DFT results

With HSE06 on r²SCAN+rVV10 geometries, we obtain for a substrate-free HfO2 film with a thickness of 6 cation layers, cut parallel to the (010) plane of the polar Pca21 crystal (polar axis c, with 1 × (O replaced by 2 Cl) on each face per 26 Å² cell) (remark: not checked against measurements) a surface energy (mean of both faces, relative to the crystal and free HCl and H2O at 0 K) of 1.14 J/m², an energy relative to the bulk monoclinic (P21/c) phase and free HCl and H2O at 0 K of 384.8 meV per cation, an energy of the crystal that it was cut from relative to the bulk monoclinic (P21/c) phase of 72.4 meV per cation, an energy change from the bare film (per O replaced by 2 Cl, taking up HCl and giving off H2O, negative if favorable) of -1.294 eV, a magnitude of the difference between its faces' vacuum levels of 0.00 eV and a change in ionisation energy from the bare film (from the bulk band edge, mean of both faces) of 1.09 eV.
Calculations on a free-standing (101) film of 2 cation layers cut from tetragonal (P42/nmc) Hf0.5Zr0.5O2 (indexed on a 3.6 × 3.6 × 5.2 Å cell, Hf and Zr in alternate planes, with 4 H2O taken up on each face per 45 Å² cell) with PBEsol on r²SCAN+rVV10 geometries (remark: the same calculation in r2SCAN+rVV10 missed its lab check) yield a surface energy (mean of both faces, relative to the crystal and free H2O at 0 K) of -0.37 J/m² and an energy change from the bare film (per H2O taken up, negative if favorable) of -1.073 eV.
Calculations on an isolated slab with 8 metal-atom layers built from bulk P21/c ZrO2 in the (-101) orientation (1×2 cell, bare) with LDA on r²SCAN+rVV10 geometries (remark: not checked against measurements) yield a surface energy (mean of both faces) of 1.52 J/m², an energy relative to the bulk monoclinic (P21/c) phase of 419.0 meV per cation and a magnitude of the difference between its faces' vacuum levels of 0.00 eV.